Simulation summary

Crystal	Case	Method	Remark	Result
wurtzite GaN	interstitial F complexed with interstitial F (F_i–F_i), defect charge of -2	r2SCAN meta-GGA	such values missed their lab check, which had only other elements	Ga 2p initial-state CLS (binding-energy scale, perfect-crystal reference) of one atom at a distance of 1.5 Å from the defect centre -0.68 eV; Ga 2p initial-state CLS (binding-energy scale, perfect-crystal reference) of one atom at a distance of 2.1 Å from the defect centre -1.01 eV; initial-state Ga 2p BE shift vs. the perfect crystal (avg. of 2 atoms, 2.7 Å from defect center) -0.77 eV; initial-state Ga 2p BE shift vs. the perfect crystal (avg. of 2 atoms, 2.9 Å from defect center) -0.98 eV; initial-state Ga 2p BE shift vs. the perfect crystal (avg. of 2 atoms, 3.3 Å from defect center) -0.69 eV; Ga 2p initial-state CLS (binding-energy scale, perfect-crystal reference) of one atom at a distance of 4.1 Å from the defect centre -1.23 eV
monoclinic Ga2O3	substitutional Ge impurity at the Ga site complexed with an O self-interstitial (Ge_Ga–O_i), +1 charge state, on the gallium site coordinated by 6 O at 1.94 to 2.08 Å and the oxygen site coordinated by 3 Ga at 1.84 to 1.94 Å	r2SCAN meta-GGA	such values missed their lab check, which had only other elements	Ga 2p initial-state CLS (binding-energy scale, perfect-crystal reference) of one atom at a distance of 2.8 Å from the defect centre 0.36 eV; Ga 2p initial-state CLS (binding-energy scale, perfect-crystal reference) of one atom at a distance of 3.0 Å from the defect centre 0.50 eV; Ga 2p initial-state CLS (binding-energy scale, perfect-crystal reference) of one atom at a distance of 3.1 Å from the defect centre 0.59 eV; Ga 2p initial-state CLS (binding-energy scale, perfect-crystal reference) of one atom at a distance of 3.5 Å from the defect centre 0.32 eV; Ga 2p initial-state CLS (binding-energy scale, perfect-crystal reference) of one atom at a distance of 3.6 Å from the defect centre 0.37 eV
zinc-blende GaAs	substitutional Zr impurity at the Ga site (Zr_Ga), defect charge of +1	r2SCAN meta-GGA	such values missed their lab check, which had only other elements; one k-point can split like atoms by about 0.3 eV	initial-state Ga 2p BE shift vs. the perfect crystal (avg. of 12 atoms, 4.1 Å from defect center) 0.28 eV